Within DFT-r2SCAN, a (110) slab of In₅ZnMg₄ (No. 123) (slab thickness = 8.9 Å) is found to have a DOS near EF (about ±0.2 eV) of 0.392 states/eV per atom.
Within DFT-r2SCAN, a thin (001)-oriented layer of RhTi (with a thickness of about 8 Å) is found to have a DOS near EF (about ±0.2 eV) of 0.737 states/eV per atom.
A (10-10) slab of Sn₂Al₃CoSc₃ (No. 189) (slab thickness = 6.0 Å) was studied in DFT-PBEsol, where its DOS near EF (about ±0.2 eV) equals 0.695 states/eV per atom.
A (100) slab of MoTa₈ (No. 139) (slab thickness = 14.7 Å) was studied in DFT-r2SCAN, where its DOS near EF (about ±0.2 eV) equals 0.860 states/eV per atom.
Within DFT-PBEsol, a (11-20) slab of Al₂CuNi₃Hf₂ (No. 156) (slab thickness = 6.1 Å) is found to have a DOS near EF (about ±0.2 eV) of 0.853 states/eV per atom.
A (001) film of Au2Ag3Zn6 (about 10 Å thick (on the ordered crystal's own axes), with Cu for the outermost Au) was studied in HISS (remark: doubtful), where its DOS near EF (about ±0.2 eV) equals 0.258 states/eV per atom.
Within DFT-r2SCAN, a (101) slab of MoTi₄ (No. 87) (slab thickness = 8.7 Å) is found to have a DOS near EF (about ±0.2 eV) of 1.250 states/eV per atom.
The (100) surface of ScRhCuSi2 (I-4m2) (3.8 Å film) was studied in DFT-PBEsol, where its DOS near EF (about ±0.2 eV) equals 0.651 states/eV per atom.
Within r2SCAN+rVV10+SOC, a nanosheet of WNbS₃Se (No. 11) (1-layer-thick film) is found to have a DOS near EF (about ±0.2 eV) of 0.403 states/eV per atom.
A (11-20) slab of AlHf₂N (No. 166) (slab thickness = 6.3 Å) was studied in DFT-HSE06, where its DOS near EF (about ±0.2 eV) equals 0.444 states/eV per atom.
Within r2SCAN+rVV10, a (100) slab of Ni₅CoRh₄ (No. 12) (slab thickness = 6.4 Å) is found to have a DOS near EF (about ±0.2 eV) of 0.917 states/eV per atom, a near-EF spin polarization of -62.37 % and a largest local magnetic moment (spin contribution) of 2.223 μB.
Hf₈Si (No. 139) was studied in DFT-PBEsol, where its DOS near EF (about ±0.2 eV) equals 0.884 states/eV per atom, its G_Hill equals 50.45 GPa, its VRH Young's modulus equals 132.4 GPa, its second-order elastic constant C11 equals 183.3 GPa, its second-order elastic constant C12 equals 80.89 GPa and its second-order elastic constant C13 equals 93.43 GPa.
Within DFT-PBEsol, a (001) slab of In₆Zr₅Y (No. 71) (slab thickness = 13.4 Å) is found to have a DOS near EF (about ±0.2 eV) of 0.865 states/eV per atom.
U₂SbN₂ (No. 139) was studied in HISS, where its DOS near EF (about ±0.2 eV) equals 0.452 states/eV per atom, its near-EF spin polarization equals 62.79 % and its largest local magnetic moment (spin contribution) equals 1.422 μB.
The (100) surface of TlNiO3 (Pnma) (5.3 Å film) was studied in DFT-PBEsol, where its DOS near EF (about ±0.2 eV) equals 0.451 states/eV per atom, its near-EF spin polarization equals 42.46 % and its largest local magnetic moment (spin contribution) equals 0.552 μB.
Within DFT-PBEsol, a (010) slab of AlIn₂Sb₃ (No. 8) (slab thickness = 5.8 Å) is found to have a DOS near EF (about ±0.2 eV) of 0.356 states/eV per atom.
A (100) slab of Mo₇V₅ (No. 12) (slab thickness = 6.5 Å) was studied in r2SCAN+SOC, where its DOS near EF (about ±0.2 eV) equals 1.080 states/eV per atom.
Within DFT-r2SCAN, a (11-20) slab of NiRu₃Mo₂ (No. 156) (slab thickness = 4.1 Å) is found to have a DOS near EF (about ±0.2 eV) of 1.113 states/eV per atom.
A (010) slab of Zn₂ZrSc (No. 63) (slab thickness = 14.0 Å) was studied in DFT-r2SCAN, where its DOS near EF (about ±0.2 eV) equals 0.836 states/eV per atom.
Within DFT-r2SCAN, the (10-10) surface of Pt2PdTe6 (P-31m) (12.1 Å film) is found to have a DOS near EF (about ±0.2 eV) of 0.451 states/eV per atom.
Within DFT-PBEsol, a (100) slab of AgTa₈ (No. 139) (slab thickness = 9.6 Å) is found to have a DOS near EF (about ±0.2 eV) of 1.043 states/eV per atom.
Within DFT (LDA), Zr2TiNi (P4mm) is found to have a DOS near EF (about ±0.2 eV) of 1.077 states/eV per atom and an average band velocity magnitude at EF of 2.418 10⁵ m/s.
Within DFT-PBEsol, the (10-10) surface of YZrP2 (R-3m) (5.5 Å film) is found to have a DOS near EF (about ±0.2 eV) of 0.786 states/eV per atom.
A (10-10) slab of AlAuCa (No. 189) (slab thickness = 18.5 Å) was studied in DFT (LDA), where its DOS near EF (about ±0.2 eV) equals 0.527 states/eV per atom.